Calculations on RuSmGe (space group #129) with DFT (r2SCAN) yield a formation energy of -0.75 eV per atom.